DFT results

r2SCAN gives a hafnium vacancy defect next to a silicon-for-hafnium substitution (v_Hf–Si_Hf) in baddeleyite-type HfO2 (remark: the host may rearrange around Si_Hf–v_Hf(0); Si_Hf–v_Hf can rearrange into a lower defect; the host may rearrange around v_Hf(0)) a binding energy Eb for (Si_Hf-v_Hf)⁰ from Si_Hf⁰ + v_Hf⁰ (positive if bound) of 1.00 eV.
r2SCAN predicts that a magnesium-for-silicon substitution next to a gallium-for-silicon substitution (Mg_Si–Ga_Si) in α-quartz SiO2 (remark: Ga_Si–Mg_Si(-3) may not be converged) has a binding energy Eb for (Ga_Si-Mg_Si)³⁻ from Ga_Si⁻ + Mg_Si²⁻ (positive if bound) of -2.11 eV.
r2SCAN gives a hafnium-for-zirconium substitution next to a chlorine-for-oxygen substitution (Hf_Zr–Cl_O) in m-ZrO2 (remark: Cl_O–Hf_Zr(+3) has rearranged away from the named sites; the host may rearrange around Cl_O–Hf_Zr(+3); the host may rearrange around Cl_O(+3)) a binding energy Eb for (Cl_O-Hf_Zr)³⁺ from Cl_O³⁺ + Hf_Zr⁰ (positive if bound) of 0.01 eV.
HSE06 predicts that a hydrogen interstitial next to a carbon-for-silicon substitution (H_i–C_Si) in zinc-blende Si0.5Ge0.5 (an ordered alloy) (remark: C_Si–H_i(+1) can rearrange into a lower defect; C_Si–H_i can rearrange into a lower defect; C_Si(0) can rearrange into a lower defect) has a binding energy Eb for Fermi energy at the valence band edge (positive if bound) of 0.85 eV.
HSE06 gives a gallium-for-hafnium substitution next to a gallium-for-hafnium substitution (Ga_Hf–Ga_Hf) in ordered Hf0.5Zr0.5O2 (Pc) (an ordered alloy) a binding energy Eb for (Ga_Hf-Ga_Hf)²⁻ from Ga_Hf⁻ + Ga_Hf⁻ (positive if bound) of 0.00 eV.
r2SCAN gives a fluorine interstitial next to a fluorine-for-nitrogen substitution (F_i–F_N) in GaN (remark: F_i can rearrange into a lower defect) a binding energy Eb for (F_N-F_i)⁺ from F_N²⁺ + F_i⁻ (positive if bound) of 2.77 eV.
r2SCAN predicts that Be on Al's site next to Y on Al's site in wurtzite AlN (P63mc) (remark: the host may rearrange around Be_Al–Y_Al(+1)) has a binding energy Eb for (Be_Al-Y_Al)⁺ from Be_Al⁰ + Y_Al⁺ (positive if bound) of 0.42 eV.
PBE0 gives Al on Ga's site next to N on O's site in beta-Ga2O3 (C2/m) (remark: Al_Ga–N_O(+4) has rearranged away from the named sites; the host may rearrange around Al_Ga–N_O(+4)) a binding energy Eb for (Al_Ga-N_O)⁴⁺ from Al_Ga⁰ + N_O⁴⁺ (positive if bound) of -0.14 eV.
PBE0 predicts that a hydrogen interstitial next to a nitrogen-for-oxygen substitution (H_i–N_O) in zircon-type HfSiO4 has a binding energy Eb for (N_O-H_i)²⁺ from N_O⁺ + H_i⁺ (positive if bound) of 0.45 eV and a binding energy Eb for (N_O-H_i)⁰ from N_O⁻ + H_i⁺ (positive if bound) of 2.11 eV.
HSE06 gives C on O's site next to Si on In's site in bixbyite In2O3 (Ia-3) (remark: the host may rearrange around C_O–Si_In(+7); C_O–Si_In(+7) may not be converged; C_O(+6) may not be converged) a binding energy Eb for (C_O-Si_In)⁷⁺ from C_O⁶⁺ + Si_In⁺ (positive if bound) of -0.20 eV.
HSE06 gives a copper interstitial next to a lanthanum-for-aluminum substitution (Cu_i–La_Al) in alpha-Al2O3 (remark: La_Al–Cu_i(+2) is lower with its parts further apart) a binding energy Eb for (La_Al-Cu_i)²⁺ from La_Al⁰ + Cu_i²⁺ (positive if bound) of 0.24 eV.
r2SCAN gives a silicon vacancy defect next to a gallium-for-silicon substitution (v_Si–Ga_Si) in 4H-SiC (P63mc) (remark: Ga_Si–v_Si(0) can rearrange into a lower defect; Ga_Si–v_Si can rearrange into a lower defect; v_Si can rearrange into a lower defect) a binding energy Eb for (Ga_Si-v_Si)⁰ from Ga_Si⁰ + v_Si⁰ (positive if bound) of 0.18 eV.
r2SCAN predicts that a hydrogen interstitial next to an oxygen vacancy defect (H_i–v_O) in MgO (remark: the atom fills the vacancy) has a binding energy Eb for (v_O-H_i)⁺ from v_O⁰ + H_i⁺ (positive if bound) of 4.23 eV.
HSE06 gives a silicon self-interstitial next to a substitutional tellurium dopant (Si_i–Te_Si) in Si (remark: the host may rearrange around Te_Si–Si_i(0)) a binding energy Eb for (Te_Si-Si_i)⁰ from Te_Si⁰ + Si_i⁰ (positive if bound) of 2.29 eV.
HSE06 predicts that a sodium-for-zinc substitution next to a magnesium-for-zinc substitution (Na_Zn–Mg_Zn) in ZnO (remark: a level of Na_Zn may be missing) has a binding energy Eb for Fermi energy at mid-gap (positive if bound) of -0.01 eV and a binding energy Eb for Fermi energy at the conduction band edge (positive if bound) of -0.01 eV.
HSE06 predicts that a silicon-for-gallium substitution next to a magnesium-for-zinc substitution (Si_Ga–Mg_Zn) in InGaZnO4 (P2/m) (an ordered alloy) has a binding energy Eb for (Mg_Zn-Si_Ga)⁺ from Mg_Zn⁰ + Si_Ga⁺ (positive if bound) of 0.04 eV.
r2SCAN predicts that a hydrogen interstitial next to a carbon-for-boron substitution (H_i–C_B) in zinc-blende BN has a binding energy Eb for (C_B-H_i)²⁺ from C_B⁺ + H_i⁺ (positive if bound) of -0.66 eV, a binding energy Eb for (C_B-H_i)⁺ from C_B⁺ + H_i⁰ (positive if bound) of 1.76 eV, a binding energy Eb for (C_B-H_i)⁰ from C_B⁺ + H_i⁻ (positive if bound) of 3.09 eV and a binding energy Eb for (C_B-H_i)²⁻ from C_B⁻ + H_i⁻ (positive if bound) of 2.20 eV.